Simulation summary

At the r2SCAN meta-GGA level, BiGaO3 (Pcca) (+0.75% biaxial strain in the (010) plane) shows a computed band-gap energy of 2.38 eV.

At the PET-OMat-S (machine-learned potential) level, ordered AlP0.75Sb0.25 (Pmm2) shows a highest zone-center phonon frequency of the computed cell of 421.8 cm^-1.

At the AM05 level, Al4InNPAs3 (Cm) shows an electron effective mass m* of 0.12 m0.

At the HSE06 hybrid DFT level, Zr4Ga3Si5 (Cm) shows a mean density of states in a window of roughly ±0.4 eV centred on EF of 0.291 states/eV per atom.

At the MGGAC level, Fr2MnI5Cl (I4mm) shows a computed band-gap energy of 0.00 eV.

According to r2SCAN-L, Y2SeH4 (R-3m) has a computed Eg^dir of 1.757 eV.

According to r2SCAN meta-GGA, PdPbF6 (R-3) (-2% biaxial strain in the (0001) plane) (remark: doubtful: two programs disagree under PBEsol) has a unit-cell parameter a of 5.203 angstrom, a lattice parameter c of 15.44 angstrom and a (0001) out-of-plane strain of 1.764 %.

At the HSE06+BSE level, NaGeCl3 (R3c) shows a lowest direct exciton binding energy of 1.095 eV, a photon energy of the first optically allowed exciton resonance of 3.724 eV and a refractive index at 589 nm including excitonic effects of 1.941.